Simulation summary

AlCpI2 adsorbed on Al/Cu-terminated η2-CuAl(001) (axes b < c < a) by rev-vdW-DF2 (remark: an adsorbate's ring lies on the surface, and has nearly left its metal) -> d_Al–I of the adsorbed species 2.69 Å